Simulation summary

DFT-r2SCAN run on MgY3N in R-3c, (10-10) surface, 7.9 Å film finished: ⟨dNN⟩ = 2.425 angstrom, vertical distance between the film's topmost and bottommost nuclei = 7.705 angstrom, min. internuclear distance = 2.069 angstrom
mBEEF run on orthorhombic AlGaZn2La in Imm2, (100) surface plane, t_film = 10.5 Å finished: theoretical energy gap = 0.00 eV
PET-OMat-S (machine-learned potential) run on tetragonal GaCoFe2 in P4/mmm, Si incorporated on the Ga sublattice, on 1 of 8 sublattice sites finished: substitutional energy = -0.58 eV
DFT-r2SCAN run on trigonal Zn2CdS3 in P31m finished: lattice parameter a = 6.787 angstrom, length of lattice vector c = 6.436 angstrom
DFT-HSE06 run on potassium manganese fluoride, (100) slab, roughly 9 Å in thickness, outermost F sites occupied by Cl finished: EA = 2.85 eV
HSE06+D3(BJ) run on orthorhombic TaCl3Br in Immm, neutral Br self-interstitial, 30-site supercell finished: theoretical maximum gap around the Fermi energy = 1.383 eV, theoretical highest occupied to lowest unoccupied eigenvalue gap = 1.383 eV, total spin moment ms of the cell = 1 μB, highest spin moment of any atom = 0.314 μB
DFT-PBEsol run on orthorhombic NiCoGe2 in Pmn2_1, (010) surface plane, t_film = 5.3 Å finished: surface energy σ = 2.34 J/m²
DFT-PBEsol run on Sn6Ir4Zr, (001) slab, approximately 10 Å thick, indexed in the ordered unit cell, with Si on the outermost Sn sites finished: vacuum work function = 4.94 eV
DFT-PBEsol run on hexagonal In3Cu2Au3Pd in P-62m, (10-10) surface plane, t_film = 19.8 Å finished: surface energy σ = 1.10 J/m²
DFT-r2SCAN run on monoclinic In8Mg3Ca3 in C2/m finished: density of states N(E) averaged over approximately EF ± 0.4 eV = 0.325 states/eV per atom
DFT-r2SCAN run on cubic TlLu3C in Pm-3m, Cl incorporated on the C sublattice, on 1 of 8 sublattice sites finished: lattice parameter a = 4.776 angstrom, average distance from the dopant site to its 6 nearest neighbors = 2.542 angstrom, relative variation of the volume per atom = 1.662 %
DFT-r2SCAN run on orthorhombic Pd5PtGeSi2 in Amm2, Cd incorporated on the Pd sublattice (site 3 of 3), on 1 of 20 sublattice sites finished: lattice parameter a = 3.612 angstrom, lattice parameter b = 11.23 angstrom, length of lattice vector c = 6.554 angstrom, average distance from the dopant site to its 11 nearest neighbors = 2.831 angstrom, relative variation of the volume per atom = 0.815 %